First-principles data

formula  case  method  remark  result
wurtzite GaN  Rh-on-Ga substitution, charge +2, atom: N with 1 Rh at 1.92 Å and 3 Ga at 2.02 Å, 1.9 Å from the defect  HSE06 ΔSCF on r2SCAN geometries  such values missed their lab check  N 1s core-electron binding energy shift (ΔCEBE) relative to the pristine lattice 1.74 eV
diamond (C)  complex formed by Ge at a substitutional site and N at a substitutional site, charge +1, atom: N with 3 C at 1.52 Å and 1 Ge at 1.79 Å, part of the defect  r2SCAN ΔSCF  such values missed their lab check; one k-point can split like atoms by about 0.3 eV  N 1s binding energy minus that of nitrogen substituting for carbon in charge state +1 -0.91 eV; N 1s initial-state CLS vs. N_C (q = +1) -1.11 eV; final-state contribution to the N 1s core-level shift relative to N on the C site in charge state +1 0.20 eV
hydroxylated α-Al$_{2}$O$_{3}$(0001) slab carrying 15.3 bridging OH groups per square nanometer of surface  N atom (in a molecule with no bond to the surface; bonded to 2 H and C; accepting an H bond from O) of intact adsorbed (3-aminopropyl)triethoxysilane, coverage 0.73 per nm²  PBEsol ΔSCF on r2SCAN+rVV10 geometries  not checked against measurements  core-level N 1s binding-energy shift (relative to N bonded to 2 H and C in gaseous APTES) -0.75 eV
2H-AlN  complex formed by a B-on-Al substitution and a Ga-on-Al substitution, charge 0, atom: N with 1 B at 1.67 Å, 2 Al at 1.93 Å and 1 Ga at 1.99 Å, 1.7 Å from the defect  r2SCAN ΔSCF  such values missed their lab check  N 1s core-electron binding energy shift (ΔCEBE) relative to the pristine lattice 0.33 eV; N 1s BE shift due to initial-state effects, relative to the perfect lattice 0.61 eV; final-state term of the N 1s CLS (referenced to the defect-free bulk) -0.28 eV
pristine (-111) facet of m-ZrO$_{2}$  N atom (in C2H6N; bonded to 2 C, and to Zr of the surface; N-C 1.44 to 1.45 Å, N-surface Zr 2.09 Å) of the adsorbed product of the step Hf(NMe2)3* → Hf(NMe2)2* + NMe2* (earlier: Hf(NMe2)4 dissociates at its bond to NMe2), coverage 0.75 per nm²  PBEsol ΔSCF on r2SCAN+rVV10 geometries  not checked against measurements; the product may have lower forms  core-level shift (CLS) of N 1s referenced to the N atom with 2 C and one Hf as nearest neighbors in an isolated Hf(NMe2)4 molecule -0.84 eV
pseudomorphic Al0.25Ga0.75N on GaN(0001)  N atom (bonded to 1 H at 1.00 Å and 3 Ga at 1.95 to 1.96 Å; bonded to the added H; 3.8 Å into the GaN from the interface at the N face (000-1) of GaN) at interstitial H (charge +1; 2.8 Å into the GaN from the interface at the N face (000-1) of GaN) in a stack  PBEsol ΔSCF on HSE06 geometries  atoms' shifts narrowly missed their lab check; one small model of the interface; the alloy is an ordered stand-in  N 1s binding energy minus its average over interior sites of the GaN without the defect 1.07 eV; initial-state (IS) core-level shift ΔE$_{IS}$ of N 1s, with the mean binding energy inside the defect-free GaN taken as zero 0.68 eV; contribution of final-state effects to the nitrogen 1s XPS peak shift from the mean position inside the GaN without the defect 0.39 eV
bare Si$_{0.5}$Ge$_{0.5}$(100) in the p(2×2) buckled-dimer reconstruction  N atom (bonded to 2 C and Hf; one of 2 alike) of intact adsorbed Hf(NMe2)4, coverage 0.82 per nm²  PBEsol ΔSCF on r2SCAN+rVV10 geometries  not checked against measurements; one random arrangement of the alloy; a bond of the surface opens  core-level shift (CLS) of N 1s referenced to the N atom with 2 C and one Hf as nearest neighbors in an isolated Hf(NMe2)4 molecule -0.03 eV
hydroxylated monoclinic HfO2(-111), with 2.3 terminal OH and 2.3 bridging OH per nm²  N atom (bonded to 2 C and Sn; N-C 1.44 to 1.45 Å, N-Sn 2.08 Å) of intact adsorbed Sn(NMe2)4, coverage 0.76 per nm²  PBEsol ΔSCF on r2SCAN+rVV10 geometries  not checked against measurements; at best metastable, as a reacted form is lower  N 1s binding energy shift with respect to N bound to 2 C and one Sn in gas-phase TDMASn -1.05 eV